Within r2SCAN+U, Li2GaVO4 (space group P-1) is found to have a me* of 4.70 m0. CsKBe2Cl6 (space group C2/c) was studied in r2SCAN+rVV10, where its me* equals 0.52 m0. MgHgO2 (space group R-3m) was studied in r²SCAN, where its me* equals 0.48 m0. Within r²SCAN, Re3S4Br (space group P2_1/c) is found to have a me* of 2.30 m0. Ni5O8 (space group R-3m) was studied in r2SCAN+U, where its me* equals 1.20 m0. BiZnFeO5 (space group P2_1/c) was studied in r2SCAN+U, where its me* equals 0.38 m0. Within r2SCAN+rVV10, CsGdZnTe2Se (space group Cmcm) is found to have a me* of 0.69 m0. CsIn2Sn2Br7 (space group Imm2) was studied in r2SCAN+rVV10, where its me* equals 0.67 m0. Ra2GdUO6 (space group Fm-3m) was studied in r2SCAN+U, where its me* equals 5.40 m0. Within r2SCAN+rVV10, CsHgGa2I8 (space group P-3) is found to have a me* of 0.53 m0. Ir2S2BrCl (space group Pmm2) was studied in r2SCAN+rVV10, where its me* equals 0.20 m0. C2H5FeN2O2S (space group P2_1/c) was studied in r2SCAN+rVV10, where its me* equals 29.00 m0.